trigonal Pd$_2$SnSe$_3$ (P$\bar{3}$, trigonal), He$_\text{i}$[0] center, 36-atom simulation cell, with respect to the elemental phases / PBEsol / energy of formation 1.0 eV
trigonal TiNbWN$_3$ (P3m1, trigonal), V$_\text{N}$[0] center (next to 3 Nb and 3 Ti), 24-atom simulation cell, with respect to the elemental phases / WC (remark: doubtful: it includes the strain energy of another functional's geometry) / energy of formation 4.9 eV
ScNi2Zn10 (P-1), neutral Sc-on-Ni antisite (site 2 of 2), 26-atom cell, from the pure elements / HSE06 (remark: doubtful: it includes the strain energy of another functional's geometry) / energy of formation 1.4 eV
Zr2Mo2C3 (R3m), neutral Zr interstitial, 28-atom cell, from the pure elements / PET-MAD-S 1.6 (machine-learned potential) / energy of formation 4.6 eV